At the r2SCANh level, Sc16W15N48S (R3) shows a ΔE_f of -1.04 eV per atom.

According to r2SCAN, orthorhombic Fe2Mo3O12 has a density of 3.51 g/cm³, an E_hull (compound itself excluded from the hull) of -4 meV atom⁻¹ and an atomization energy per atom of 5.51 eV per atom.

According to r2SCAN+U, Cu3Mo2O8(OH)2 (#2) has a shear modulus of 27 GPa and a modulus of elasticity of 66 GPa.

At the r2SCAN level, TiNb4In (#65) shows a ΔE_f of -0.10 eV per atom.

At the r2SCAN+rVV10 level, HgCd2Se2S (#44) shows a ΔE_f of -0.56 eV per atom.

According to r2SCAN, FeCoB (#46) has a shear modulus of 145 GPa and a modulus of elasticity of 367 GPa.

At the r2SCAN level, RbCO2N6 (P-1) shows a shear modulus of 7 GPa and a modulus of elasticity of 19 GPa.

According to r2SCAN, Be32Se31I (#215) has a total magnetic moment per atom of 0.00 μ_B/atom.